{"compound": "a-InGaZnO4 at a low density of 5.24 g/cm³", "system": "In atom (bonded to 5 O; 3.70 Å from the defect) at interstitial H (charge -1; as H on metal; nearest metals In at 1.8 Å, Zn at 2.7 Å, Zn at 2.7 Å, Ga at 2.9 Å and Ga at 3.3 Å)", "method": "HSE06 on r²SCAN geometries", "remark": "such values missed their lab check, which had only other elements; a learned potential made the glass; usually not the lowest form at this charge", "quadrupole coupling C_Q of ¹¹⁵In [MHz]": 186}